tetragonal intermetallic PtNiAl2 in I4/mmm, Au atom occupying a Pt lattice site (Au_Pt), 1 in 8 / DFT-LDA / average DOS within approximately ±0.4 eV of the Fermi level 0.386 states/eV per atom
PdNiSi2 in Pmm2 / GGA-PBEsol / average DOS within approximately ±0.4 eV of the Fermi level 0.292 states/eV per atom
IrCoNi2Si4 in Pm / rSCAN / average DOS within approximately ±0.4 eV of the Fermi level 0.310 states/eV per atom
Hf2SSeTe2 in P3m1 / PBE+D3(BJ) (remark: doubtful: the average over energy may be far from the value at the Fermi level itself, and can even change the other way) / average DOS within approximately ±0.4 eV of the Fermi level 0.419 states/eV per atom